The point defect Li_Pd in Sc4RhPd2In in R-3m (1 in 8) was studied in r2SCAN+SOC, where its ΔE_sub equals 1.5 eV. Within PET-OMat-S (machine-learned potential), the point defect Ta_Fe in CsCl-type FeAl (1 in 16) is found to have a ΔE_sub of 1.1 eV. The point defect Sn_Ta in TaZnAl2 in P4/mmm (1 in 8) was studied in PET-OMat-S (machine-learned potential), where its ΔE_sub equals 2.0 eV. Cu substituting for Mg in MgB4 in Pnma (1 in 8) was studied in PBEsol, where its ΔE_sub equals 1.9 eV. Zn substituting for As (next to 4 Y and 2 Zr) in Y3ZrAs4 in Cmmm (1 in 16) was studied in r2SCAN+D3(BJ)+SOC (remark: doubtful: it includes the strain energy of another functional's geometry), where its ΔE_sub equals 3.3 eV. Within PBEsol, the point defect Fe_Rh (site 1 of 2) in NbRh in Pmma (1 in 12) is found to have a ΔE_sub of 1.1 eV. The point defect Hf_Sb in BaSb2B2O7 in R32 (1 in 8) was studied in MACE-MPA-0+D3(BJ) (machine-learned potential), where its ΔE_sub equals -3.9 eV. Within HSE06, Ir substituting for Te in TeO3 in R-3c (1 in 8) is found to have a ΔE_sub of 2.9 eV.